clean (110) surface of GaAs, W atom (in F5W; bonded to 5 F, and to As of the surface) of the adsorbed product of the step WF6 → WF5* + F*, coverage 0.74 per nm²
functional: r2SCAN on r2SCAN+rVV10 geometries
remark: the product may have lower forms; less sure, as electrons probably drifted into a level that the hole pulls down
Bader charge of W with the core hole (hole charge included): 2.60 e
extra electrons in the adsorbate's Bader volumes with the core hole relative to the ground state (overestimate of charge transfer): 1.02

bare W(110) surface, surface W atom (bonded to 10 W, and to C of the adsorbate; 0.1 Å above the adsorbate-free surface's top heavy atom; one of 2 alike) beside intact adsorbed CoCp(CO)2, coverage 0.88 per nm²
functional: r2SCAN on r2SCAN+rVV10 geometries
remark: at best metastable, as a reacted form is lower
W Bader charge (ground state): 0.26 e
Bader charge of W with the core hole (hole charge included): -0.32 e

NbAl₃ [I4/mmm], vacancy-mediated W diffusion, starting from W on Al's site and a vacancy of Al, whose lowest pair has W moved to Nb's site
functional: r²SCAN
Bader charge on W at the saddle point: -1.57 e
local magnetic moment on W in the transition state: 0 μB
relaxation volume at the saddle point: 0.3 Å3
minimum W-Al distance at the transition state: 2.72 Å
minimum W-Nb distance at the transition state: 2.75 Å

Ti₂AlC [P6₃/mmc], W-on-Al substitution (WAl)
functional: r²SCAN
Bader charge on W: -1.91 e
W magnetic moment: 0 μB
relaxation volume: -3.4 Å3
shortest W-Ti interatomic distance: 2.77 Å
shortest W-Al interatomic distance: 2.83 Å

bare Ir(111), W atom (in Cl4W; bonded to 4 Cl, and to 2 Ir of the surface) of the adsorbed product of the step WCl5 → WCl4* + Cl*, coverage 0.98 per nm²
functional: r2SCAN on r2SCAN+rVV10 geometries
remark: the product may have lower forms
W Bader charge (ground state): 1.76 e
Bader charge of W with the core hole (hole charge included): 1.34 e
ground-state local spin moment of W: 0.71 μB
on-site spin magnetic moment μs of W (XPS final state, with core hole): 1.06 μB
extra electrons in the adsorbate's Bader volumes with the core hole relative to the ground state (overestimate of charge transfer): 1.20

interstitial W atom in organosilicate glass (SiCOH) with a single methyl group per Si, charge +1, mean over cells
functional: r²SCAN
remark: the glass is a bond-switching model
Bader charge of tungsten (W) at the beginning of the diffusion hop: 1.75 e
net spin moment at the initial site of the migration path: 1 μB
first-neighbor distance of W at the starting point of the migration path: 1.68 Å
E_strain(IS) of the amorphous host, migration: 9.36 eV

ZrC [Fm3̄m], vacancy-mediated W diffusion, on Zr's site, paired with a vacancy of Zr
functional: r²SCAN
Bader charge on W in the most stable configuration: 1.57 e
m_W, lowest-energy state: 0 μB
defect-induced volume change upon relaxation, lowest-energy state: -3.4 Å3
minimum W-C distance in the ground state: 2.00 Å

bare Ru(0001) surface, W atom (bonded to 4 N, and to Ru of the surface) of intact adsorbed W(NtBu)2(NMe2)2, coverage 0.63 per nm²
functional: r2SCAN on r2SCAN+rVV10 geometries
remark: partly dissociated, with a bond stretched by over 18%; at best metastable, as a reacted form is lower
W Bader charge (ground state): 1.91 e
Bader charge of W with the core hole (hole charge included): 1.50 e
extra electrons in the adsorbate's Bader volumes with the core hole relative to the ground state (overestimate of charge transfer): 1.11